DFT results

Task: estimate the DFT (r2SCAN) result for Bi2Mo3O12 in P21/c.
Answer: shear modulus μ 28.6 GPa, elastic modulus 72.6 GPa, negative ratio of transverse to axial strain 0.27, density 6.21 g cm⁻³, bulk modulus of elasticity 50.2 GPa and universal elastic anisotropy index 1.1
When Bi2Mo3O12 (P21/c) is measured, the density is 5.95 g/cm³ (monoclinic, 298 K).

Q: What does DFT (r2SCAN) give for Ba2RhTiO6 in Fm-3m?
A: The V/N is 12.8 Å^3/atom.

Task: estimate the DFT (r2SCAN) result for Ni4Ag2Si7 in C2/m.
Answer: occupation n_3d per Ni atom 8.9, occupied Ni 3d band centre relative to E_F -3.30 eV, occupation n_4d per Ag atom 9.7, occupied Ag 4d band centre relative to E_F -5.43 eV, occupation n_3p per Si atom 2.9 and occupied Si 3p band centre relative to E_F -4.64 eV

Q: What does DFT (r2SCAN) give for Ta3NiB7 in Cmcm?
A: The mean atoms-in-molecules (AIM) basin volume for Ta is 11.7 Å³, the mean atoms-in-molecules (AIM) basin volume for Ni is 8.7 Å³ and the mean atoms-in-molecules (AIM) basin volume for B is 7.9 Å³.

Q: What does DFT (r2SCAN) give for La2MnNi3P4 in P-4m2?
A: The DOS at E_F is 0.34 per eV per atom.

Q: What does DFT (r2SCAN) give for Y4AsP2Se in P2/m?
A: The heat of formation is -1.97 eV per atom.

Q: What does r²SCAN+rVV10 give for CaHgUBr6 in P-31c?
A: The magnetization is 0.063 T.

Task: estimate the DFT (r2SCAN) result for LaAu4Al4 in P42/nmc.
Answer: distance between the nearest gold and aluminum atoms 2.56 angstrom and distance between the nearest lanthanum and gold atoms 3.27 angstrom